Calculated properties

* MnFeRhGe [F-43m]: LDA net spin moment 1.0 μ_B/atom
* Ca2IrAlO6 [C2/m]: OFR2 net spin moment 0.1 μ_B/atom
* Mn6SiGeC2 [I-42m]: LDA net spin moment 1.0 μ_B/atom
* α-oxygen, (100) in-plane biaxial strain of -4.5%: rVV10+SOC net spin moment 1.0 μ_B/atom
* Ba2MnZnO2SeS [P3m1, trigonal]: PBEsol (remark: doubtful: a reported test of magnetic order or of stability may not show what is said of it) net spin moment 0.6 μ_B/atom
* HfZrRuCo [F-43m, cubic]: PBEsol net spin moment 0.2 μ_B/atom
* Fe2GaAsO6 [R3, rhombohedral]: r2SCAN net spin moment 0.0 μ_B/atom
* RuNi5Cu2 [P-6m2, hexagonal], under 10 GPa: SOGGA net spin moment 0.3 μ_B/atom
* IrCr2PO8 [Cmmm, orthorhombic]: r2SCAN (remark: doubtful) net spin moment 0.3 μ_B/atom
* BaVMnP2 [I-4m2, tetragonal]: LDA net spin moment 0.2 μ_B/atom
* HfV3S5Te3 [P3m1, trigonal]: SCAN+rVV10 net spin moment 0.3 μ_B/atom
* NiCu2Mn2O6 [R3, rhombohedral]: TM net spin moment 0.2 μ_B/atom